| Formula | Symmetry | Method | Result | experiment |
|---|---|---|---|---|
| GaF3 | R-3c | PBEsol | lowest optical phonon at the zone centre (negative if imaginary) 132.4 cm⁻¹; mean electronic relative permittivity 2.343; long-wavelength refractive index (mean over directions) 1.531; birefringence (extraordinary less ordinary index) 0.010 | refractive index = 1.457 (at 589 nm, only one index listed) |
| Cs2BaZn2Te4 | C2/m | PBEsol | mean distance from the Te site to its first shell of neighbours 2.710 Å | - |